{"compound": "Rh4PtGa5", "space_group": "P4/mmm", "system": "(110) surface, 8.3 Å film", "method": "DFT (LDA)", "remark": "doubtful: it includes the strain energy of another functional's geometry", "surface energy [J/m2]": 1.7}
{"compound": "monoclinic TlNbOF4", "space_group": "C2, #5", "system": "(100) slab, thickness t = 9.3 Å", "method": "HISS", "remark": "doubtful: it includes the strain energy of another functional's geometry", "surface energy [J/m2]": 0.1}
{"compound": "Sr5Sn2", "space_group": "C2/c", "system": "(001) surface, 12.6 Å film", "method": "BEEF-vdW", "remark": "doubtful: it includes the strain energy of another functional's geometry", "surface energy [J/m2]": 0.6}
{"compound": "orthorhombic Sr3SiCl2", "space_group": "Immm, #71", "system": "(100) slab, thickness t = 12.2 Å", "method": "TM", "remark": "doubtful: it includes the strain energy of another functional's geometry", "surface energy [J/m2]": 0.5}
{"compound": "CoNi3", "space_group": "R-3m", "system": "(11-20) surface, 6.1 Å film", "method": "DFT-PBEsol", "surface energy [J/m2]": 2.8}
{"compound": "eta-TiNi3", "system": "(0001) slab, thickness t = 6.2 Å", "method": "DFT-r2SCAN", "surface energy [J/m2]": 2.4}
{"compound": "monoclinic Sc4Te4Se", "space_group": "C2/m, #12", "system": "(110) slab, thickness t = 3.8 Å", "method": "MACE-MPA-0 (machine-learned potential)", "surface energy [J/m2]": 0.5}
{"compound": "RhCu4Zn5", "space_group": "P4/mmm", "system": "(101) surface, 5.8 Å film", "method": "PET-MAD-S 1.6 (machine-learned potential)", "surface energy [J/m2]": 1.7}
{"compound": "fluorite-type TiH2", "system": "(111) slab, thickness t = 7.6 Å", "method": "DFT-r2SCAN", "surface energy [J/m2]": 1.3}
{"compound": "Ti5Ru4Rh", "space_group": "P4/mmm", "system": "(110) surface, 8.6 Å film", "method": "optB88-vdW", "remark": "doubtful: it includes the strain energy of another functional's geometry", "surface energy [J/m2]": 2.6}
{"compound": "monoclinic MgSnSi2O6", "space_group": "C2/c, #15", "system": "(001) slab, thickness t = 10.3 Å", "method": "DFT-PBEsol", "surface energy [J/m2]": 0.7}
{"compound": "monoclinic NiWO4", "space_group": "P21/c, #14", "system": "(010) slab, thickness t = 9.3 Å", "method": "BEEF-vdW", "remark": "doubtful: it includes the strain energy of another functional's geometry", "surface energy [J/m2]": 0.5}
{"compound": "AuCrTe2", "space_group": "R-3m", "system": "(11-20) surface, 7.9 Å film", "method": "r2SCAN+rVV10", "remark": "doubtful: it includes the strain energy of another functional's geometry", "surface energy [J/m2]": 0.6}
{"compound": "Pb2HgS2I2", "space_group": "C2/m", "system": "(010) surface, 11.1 Å film", "method": "r2SCAN+SOC", "remark": "doubtful: it includes the strain energy of another functional's geometry", "surface energy [J/m2]": 0.2}
{"compound": "rhombohedral Ti2Cr2C3", "space_group": "R-3m, #166", "system": "(10-11) slab, thickness t = 7.6 Å", "method": "DFT-PBEsol", "surface energy [J/m2]": 3.2}
{"compound": "RbCaCO3F", "space_group": "P-6m2", "system": "(11-20) surface, 12.8 Å film", "method": "DFT-PBEsol", "surface energy [J/m2]": 0.4}
{"compound": "monoclinic Na6CdGe2", "space_group": "C2/m, #12", "system": "(010) slab, thickness t = 7.8 Å", "method": "HSE12s", "remark": "doubtful: it includes the strain energy of another functional's geometry", "surface energy [J/m2]": 0.5}
{"compound": "tetragonal Ta5W4Ru", "space_group": "P4/mmm, #123", "system": "(110) slab, thickness t = 9.0 Å", "method": "DFT-r2SCAN", "surface energy [J/m2]": 3.1}
{"compound": "cubic Zr2MoRh", "space_group": "Fm-3m, #225", "system": "(110) slab, thickness t = 4.6 Å", "method": "PET-MAD-S 1.6 (machine-learned potential)", "surface energy [J/m2]": 2.2}
{"compound": "monoclinic Ta10W", "space_group": "C2/m, #12", "system": "(001) slab, thickness t = 12.3 Å", "method": "DFT (LDA)", "remark": "doubtful: it includes the strain energy of another functional's geometry", "surface energy [J/m2]": 3.2}
{"compound": "V4WRu", "space_group": "Cmmm", "system": "(100) surface, 4.2 Å film", "method": "DFT-PBEsol", "surface energy [J/m2]": 3.1}
{"compound": "monoclinic ordered InAs0.4Sb0.6", "space_group": "C2/m, #12", "system": "(100) slab, thickness t = 11.9 Å", "method": "DFT-HSE06", "remark": "doubtful: it includes the strain energy of another functional's geometry", "surface energy [J/m2]": 0.4}
{"compound": "Ge2Sb2SeTe4", "space_group": "Cm", "system": "(010) surface, 5.9 Å film", "method": "PET-OMat-S (machine-learned potential)", "surface energy [J/m2]": 0.0}
{"compound": "α-ThCl4", "system": "(110) slab, thickness t = 9.1 Å", "method": "r2SCAN+SOC", "surface energy [J/m2]": 0.2}
{"compound": "La5Au", "space_group": "P4/mmm", "system": "(110) surface, 10.5 Å film", "method": "optPBE-vdW", "remark": "doubtful: it includes the strain energy of another functional's geometry", "surface energy [J/m2]": 0.8}
{"compound": "ScCuIn", "space_group": "P-62m", "system": "(10-10) surface, 19.0 Å film", "method": "vdW-DF2", "remark": "doubtful: it includes the strain energy of another functional's geometry", "surface energy [J/m2]": 1.0}
{"compound": "trigonal Y3Bi2S", "space_group": "P-3m1, #164", "system": "(10-10) slab, thickness t = 14.6 Å", "method": "vdW-DF2", "remark": "doubtful: it includes the strain energy of another functional's geometry", "surface energy [J/m2]": 1.0}
{"compound": "cubic ZrPtPdIn", "space_group": "F-43m, #216", "system": "(110) slab, thickness t = 9.3 Å", "method": "DFT-HSE06", "remark": "doubtful: it includes the strain energy of another functional's geometry", "surface energy [J/m2]": 1.4}
{"compound": "orthorhombic Ca2GeS4", "space_group": "Fddd, #70", "system": "(010) slab, thickness t = 12.1 Å", "method": "DFT (LDA)", "remark": "doubtful: it includes the strain energy of another functional's geometry", "surface energy [J/m2]": 0.7}
{"compound": "cubic Cs2UBr6", "space_group": "Fm-3m, #225", "system": "(111) slab, thickness t = 19.1 Å", "method": "DFT-PBEsol", "surface energy [J/m2]": 0.0}
{"compound": "VPd", "space_group": "P4/mmm", "system": "(110) surface, 9.4 Å film", "method": "MEAM (force field)", "surface energy [J/m2]": 2.4}
{"compound": "WRu3CoSi5", "space_group": "P4mm", "system": "(110) surface, 6.2 Å film", "method": "DFT-HSE06", "remark": "doubtful: it includes the strain energy of another functional's geometry", "surface energy [J/m2]": 1.6}